reaction Ru(CH2CHCHCH2)(PhEt)(g) + 8 H2O(g) → Ru(s) + PhEt(g) + 4 CO2(g) + 11 H2(g), PhEt: ethylbenzene | rev-vdW-DF2 (remark: this method missed its lab check, putting depositions too far uphill) | E_elec(products) − E_elec(reactants) 2.35 eV | reaction Gibbs energy at 200 °C with all gaseous species at partial pressures of 1 bar -3.30 eV | reaction Gibbs energy at 300 °C with all gaseous species at partial pressures of 1 bar -4.08 eV | reaction Gibbs energy at 400 °C with all gaseous species at partial pressures of 1 bar -4.89 eV
reaction MoOCl4(g) → Mo(s) + 2 Cl2(g) + 1/2 O2(g) | optB88-vdW//rev-vdW-DF2 (remark: this method missed its lab check, putting depositions too far uphill) | E_elec(products) − E_elec(reactants) 6.89 eV | reaction Gibbs energy at 200 °C with all gaseous species at partial pressures of 1 bar 5.90 eV | reaction Gibbs energy at 300 °C with all gaseous species at partial pressures of 1 bar 5.70 eV | reaction Gibbs energy at 400 °C with all gaseous species at partial pressures of 1 bar 5.51 eV
the reaction Rh(CH2CHCH2)3(g) + 15/2 HCHO(g) → Rh(s) + 9/2 C2H4(g) + 15/2 CO(g) + 6 H2(g) | optB88-vdW//rev-vdW-DF2 (remark: this method missed its lab check, putting depositions too far uphill) | E_elec(products) − E_elec(reactants) 2.82 eV | reaction Gibbs energy at 200 °C with all gaseous species at partial pressures of 1 bar -4.67 eV | reaction Gibbs energy at 300 °C with all gaseous species at partial pressures of 1 bar -5.97 eV | reaction Gibbs energy at 400 °C with all gaseous species at partial pressures of 1 bar -7.28 eV